Computed values

| compound | space group | case | theory | calculated electronic band gap [eV] |
|---|---|---|---|---|
| monoclinic Al₂Ti₂O₇ | C2/c | +2.25% uniaxial strain along [001], other dimensions held | HSE | 5.2 |
| rhombohedral Ga₂B₂P₃Sb | R3m | - | RS-DDH | 1.1 |
| tetragonal Mn₈Sn | I4/mmm | +2% uniaxial strain along [001] | HSE | 0.0 |
| hexagonal lithium niobite | P6₃/mmc | +1.5% uniaxial strain along [1-100] | B3PW91 | 2.7 |
| TaTi2SiC4 | P3m1 | - | r2SCAN+rVV10 | 0.0 |
| cubic HfRh₃B | Pm3̄m | - | vdW-DF2 | 0.0 |
| rhombohedral Hf₄N₃ | R3̄m | +3% biaxial strain in the (0001) plane | WC | 0.0 |
| monoclinic HfZr₂Pt₄Bi₄ | C2 | - | GGA-PBEsol | 0.3 |